First-principles data

Within optB88-vdW//rev-vdW-DF2, the reaction N2H4* → NH2NH* + H* on Mo(110) precovered with 3.6 PF3 per nm² (1.12 nm² cell) (remark: the same calculation in rev-vdW-DF2 missed its lab check on clean surfaces' barriers; the barrier may be too high, as the path starts above the reactants' lowest state; any barrier to entering the layer is left out) is found to have a transition-state energy relative to the gas-phase reactant of -1.46 eV.
the reaction Ru(CH2CHCH2)2(cod)* → Ru(cyclo[CCH2CH2CHCHCH2CH2CH])(CH2CHCH2)2* + H* on Ru(0001) precovered with 7.5 CO per nm² (1.59 nm² cell, cod: 1,5-cyclooctadiene) was studied in optB88-vdW//rev-vdW-DF2 (remark: the same calculation in rev-vdW-DF2 missed its lab check on clean surfaces' barriers; the barrier may be too high, as the path starts above the reactants' lowest state; any barrier to entering the layer is left out), where its transition-state energy relative to the gas-phase reactant equals 0.12 eV.
breakdown of RhCl(CO)₂* into RhCl(CO)* and CO* on an Rh(211) surface carrying a preadsorbed Cl layer of 5.6 atoms per nm² (supercell area of 1.07 nm²) was studied in RPBE//rev-vdW-DF2 (remark: the layer rearranges into a higher form than its reference, and a lower one may exist; any barrier to entering the layer is left out), where its transition-state energy relative to the gas-phase reactant equals -0.37 eV.
Within RPBE//rev-vdW-DF2, the reaction HCOOH* → HCO* + OH* on Ir(111) precovered with 1.9 (MeCp) per nm² (slab area 1.61 × 10⁻¹⁴ cm² per cell) (remark: any barrier to entering the layer is left out) is found to have a transition-state energy relative to the gas-phase reactant of 0.85 eV.